First-principles data

We ran r²SCAN with half a core hole on an O atom (neighbours Zn at 1.91 Å (which has 4 O), Zn at 1.93 Å (4 O), Zn at 2.00 Å (4 O), In at 2.11 Å (6 O)) in amorphous indium zinc oxide with an atomic In:Zn ratio of 1:3 (sample 3, generated by quenching, no defect introduced, smeared by 1 eV, energy axis anchored to the peak position measured for ZnO) (remark: such values missed their lab check; a learned potential made the glass) and found that its O K-edge absorption onset at a cross section of 0.25 Mb is 532.13 eV, its normalized first moment of the O K-edge XAS spectrum over 528–548 eV is 538.77 eV, its position of the 1st of 2 absorption peaks at the O K edge is 534.2 eV and its energy of the 2nd of 2 maxima in the oxygen K-edge X-ray absorption spectrum is 537.7 eV.
We ran LAK with a full core hole on r²SCAN geometries on an O atom (neighbours Ga at 1.80 Å (which has 4 O), Zn at 1.87 Å (4 O), Zn at 1.97 Å (4 O)) in a-InGaZnO4 at a low density of 5.53 g/cm³ (sample 1, generated by quenching, no defect introduced, smeared by 1 eV, energy axis anchored to the peak position measured for ZnO) (remark: such values missed their lab check; a learned potential made the glass) and found that its O K-edge absorption onset at a cross section of 0.25 Mb is 532.08 eV, its normalized first moment of the O K-edge XAS spectrum over 528–548 eV is 538.83 eV, its position of the 1st of 2 absorption peaks at the O K edge is 535.7 eV and its energy of the 2nd of 2 maxima in the oxygen K-edge X-ray absorption spectrum is 542.2 eV.
We ran r²SCAN with a full core hole on an O atom (of a hydroxyl; neighbours In at 2.20 Å (which has 6 O), Zn at 2.23 Å (4 O), In at 2.33 Å (6 O); H at 0.974 Å; 0.97 Å from the defect) at interstitial H (charge +1; as a hydroxyl; nearest metals In at 2.6 Å, Zn at 2.6 Å, In at 2.7 Å, In at 2.8 Å and Ga at 3.2 Å) in non-crystalline In–Ga–Zn oxide with [In]:[Ga]:[Zn] = 4:1:1 (1 eV smearing, energy calibration from the experimental ZnO peak position) (remark: such values missed their lab check; a learned potential made the glass) and found that its O K-edge absorption onset at a cross section of 0.25 Mb is 533.47 eV, its normalized first moment of the O K-edge XAS spectrum over 528–548 eV is 538.98 eV, its position of the 1st of 3 absorption peaks at the O K edge is 535.2 eV, its energy of the 2nd of 3 maxima in the oxygen K-edge X-ray absorption spectrum is 540.0 eV and its energy of the 3rd of 3 absorption maxima at the oxygen K edge is 546.9 eV.
We ran r²SCAN with a full core hole on an O atom (neighbours Ga at 1.85 Å (which has 4 O), Zn at 2.01 Å (4 O), Zn at 2.01 Å (5 O), Zn at 2.03 Å (4 O)) in non-crystalline In–Ga–Zn oxide with [In]:[Ga]:[Zn] = 1:1:4 (sample 4, generated by quenching, no defect introduced, smeared by 1 eV, energy axis anchored to the peak position measured for ZnO) (remark: such values missed their lab check; a learned potential made the glass) and found that its O K-edge absorption onset at a cross section of 0.25 Mb is 532.52 eV, its normalized first moment of the O K-edge XAS spectrum over 528–548 eV is 538.64 eV, its position of the 1st of 2 absorption peaks at the O K edge is 534.8 eV and its energy of the 2nd of 2 maxima in the oxygen K-edge X-ray absorption spectrum is 536.9 eV.